Computed values

| Formula | Case | Functional | Remark | Result |
|---|---|---|---|---|
| a free-standing (001) film of 6 cation layers cut from polar orthorhombic (Pca21) ZrO2 | polar axis c, 1×2 cell, with 2 × (OH⁻ added on the positive face and H⁺ added on the negative face), doped with 1 Be for Zr and 1 O vacancy per 53 Å² cell, dopants in the outermost cation layer at the polarization's negative face | r2SCAN+rVV10 | not checked against measurements; sensitive to the arrangement of H | vacuum-level step change ΔΔE_vac (doped minus undoped, positive minus negative side of the polarisation) -0.33 eV |
| (0001) slab in vacuum with 7 cation layers cleaved from bulk wurtzite GaN (space group P6_3mc) | 2×2 surface cell, positive face with 3 OH⁻ added, negative face with 3 H⁺ added, 1 Y replacing Ga per 35 Å² cell, located in the positive face's outermost cation layer | r2SCAN on r2SCAN+rVV10 geometries | not checked against measurements; sensitive to the arrangement of H | vacuum-level step change ΔΔE_vac (doped minus undoped, positive minus negative side of the polarisation) -0.01 eV |
| vacuum-separated ZrO2 (101) slab containing 6 cation planes and constructed from the tetragonal structure (space group P42/nmc) | indexed on a 3.6 × 3.6 × 5.2 Å cell, with 2 H2O taken up on each face, doped with 2 N for O and 1 O vacancy per 45 Å² cell, dopants in the second cation layer | r2SCAN on r2SCAN+rVV10 geometries | not checked against measurements; includes a lasting rearrangement of the host; sensitive to the arrangement of H | doping-induced change in the vacuum level difference (dopant-side surface minus opposite surface) -0.53 eV |
| a free-standing (001) film of 6 cation layers cut from polar orthorhombic (Pca21) ZrO2 | polar axis c, 1×2 cell, with 2 × (OH⁻ added on the positive face and H⁺ added on the negative face), doped with 1 Sn for Zr per 53 Å² cell, dopants in the outermost cation layer at the polarization's negative face | r2SCAN+rVV10 | not checked against measurements; sensitive to the arrangement of H | vacuum-level step change ΔΔE_vac (doped minus undoped, positive minus negative side of the polarisation) 0.00 eV |
| free-standing (001) slab of monoclinic (P21/c) Hf0.5Zr0.5O2 with 6 cation layers | Hf and Zr alternating by plane, 2×1 in-plane cell, bare surfaces, substitutional Ga on Hf (2) and O vacancies (1) per 53 Å² cell, dopants in the middle of the film | LDA on r2SCAN+rVV10 geometries | not checked against measurements; the doped film is only metastable; its sign can depend on which middle layer the dopants took | ΔE_vac(doped) − ΔE_vac(undoped), both taken as the originally higher-E_vac face minus the originally lower one -0.22 eV |